Simulation summary

Compound  Symmetry  System  Theory  Remark  Result
ordered Hf0.5Zr0.5O2  P21  phosphorus at the oxygen position, ordered alloy, lattice site 2a, coordination shell Zr ×2, Hf ×1, O ×1 at avg. 2.21 Å  HSE  -  distance from the P atom to its nearest neighbour, O (charge +5) 1.59 Å; displacement of the P atom from the lattice site (charge +5) 1.43 Å; distance from the P atom to its nearest neighbour, O (charge +3) 1.65 Å; displacement of the P atom from the lattice site (charge +3) 1.15 Å; distance from the P atom to its nearest neighbour, O (charge +1) 1.72 Å; displacement of the P atom from the lattice site (charge +1) 0.76 Å
α-Ga2O3  R-3c  interstitial P  r²SCAN  -  distance from the P atom to its nearest neighbour, O (charge +5) 1.72 Å; distance from the P atom to its nearest neighbour, O (charge +3) 1.59 Å; distance from the P atom to its nearest neighbour, O (charge +1) 1.75 Å
HfO2  P42/nmc  P on Hf's site  r²SCAN  this charge state isn't settled  distance from the P atom to its nearest neighbour, O (charge +1) 1.57 Å; displacement of the P atom from the lattice site (charge +1) 0.00 Å; distance from the P atom to its nearest neighbour, O (charge -1) 1.63 Å; displacement of the P atom from the lattice site (charge -1) 0.69 Å; distance from the P atom to its nearest neighbour, O (charge -3) 1.74 Å; displacement of the P atom from the lattice site (charge -3) 1.03 Å
WO3  P21/c  phosphorus at the tungsten position  HSE  -  distance from the P atom to its nearest neighbour, O (charge +3) 1.50 Å; displacement of the P atom from the lattice site (charge +3) 0.76 Å; distance from the P atom to its nearest neighbour, O (charge +2) 1.47 Å; displacement of the P atom from the lattice site (charge +2) 0.75 Å; distance from the P atom to its nearest neighbour, O (charge +1) 1.49 Å; displacement of the P atom from the lattice site (charge +1) 0.63 Å
HfSiO4  I41/amd  P on Si's site  r²SCAN  -  distance from the P atom to its nearest neighbour, O (charge -1) 1.56 Å; displacement of the P atom from the lattice site (charge -1) 1.08 Å
tetragonal TiPbO3  P4mm  phosphorus at the lead position  HSE  -  distance from the P atom to its nearest neighbour, O (charge +3) 1.45 Å; displacement of the P atom from the lattice site (charge +3) 1.02 Å; distance from the P atom to its nearest neighbour, O (charge +1) 1.64 Å; displacement of the P atom from the lattice site (charge +1) 0.88 Å; distance from the P atom to its nearest neighbour, O (charge 0) 1.64 Å; displacement of the P atom from the lattice site (charge 0) 0.88 Å
rutile TiO2  P42/mnm  P on Ti's site  r²SCAN  -  distance from the P atom to its nearest neighbour, O (charge +1) 1.71 Å; displacement of the P atom from the lattice site (charge +1) 0.01 Å; distance from the P atom to its nearest neighbour, O (charge 0) 1.70 Å; displacement of the P atom from the lattice site (charge 0) 0.04 Å
ferroelectric NbLiO3  -  phosphorus at the oxygen position  DD-RSH-CAM  -  distance from the P atom to its nearest neighbour, O (charge +5) 1.50 Å; displacement of the P atom from the lattice site (charge +5) 1.46 Å; distance from the P atom to its nearest neighbour, O (charge +3) 1.60 Å; displacement of the P atom from the lattice site (charge +3) 1.42 Å; distance from the P atom to its nearest neighbour, Nb (charge -1) 2.25 Å; displacement of the P atom from the lattice site (charge -1) 0.40 Å